[PBE] MnSc5Si4 (C2/m, #12): largest atomic moment = 1.99 μB, magnetisation = 0.00 T, size of the spin polarisation at Fermi level = 0.0 %, lead of parallel spins over the best other order = -36 meV per magnetic atom
[r2SCAN] WGdB2 (Pnma, #62): largest atomic moment = 7.01 μB, magnetisation = 1.58 T, size of the spin polarisation at Fermi level = 9 %, lead of parallel spins over the best other order = 5 meV per magnetic atom
[r2SCAN+rVV10] BaI2 (Pnma): energy of formation = -2.1 eV per atom [measured: formation enthalpy = -144 kcal/mol (PbCl2 type, 298 K)]
[r2SCAN] Zr2Cu (I4/mmm): net moment = 0.0 μB per atom
[PBE] simple cubic P: net moment = 0.0 μB per atom
[r2SCAN+U] FeBa2SbO6 (Fm-3m, #225): largest atomic moment = 4.02 μB, magnetisation = 0.00 T, lead of parallel spins over the best other order = -48.6 meV per magnetic atom
[spin-polarised G0W0 from r2SCAN (with PBEsol+U's spin-orbit coupling added)] CoAgF3 (R-3c, #167), start: r²SCAN: band gap by G0W0 from r2SCAN with spin-orbit coupling = 3.25 eV, splitting of the conduction edge between the spins by G0W0 from r2SCAN with spin-orbit coupling = 0.00 eV, margin from the conduction edge up to the lowest empty d level by G0W0 from r2SCAN with spin-orbit coupling = 2.28 eV
[r2SCAN] ULi4O5 (I4/m, #87): volume = 10 Å³ per atom
[r2SCAN] LaPt2Al3 (P6/mmm): calculated band gap = 0.0 eV
[r2SCAN] Rh2GdGeSi (P4/nmm, #129): volume = 17 Å³ per atom
[r2SCAN] Ir4Ni (Immm, #71): bulk modulus = 341 GPa
[PBE] MgSi4B2 (Cmcm, #63): shear modulus = 77 GPa, Young's modulus = 186 GPa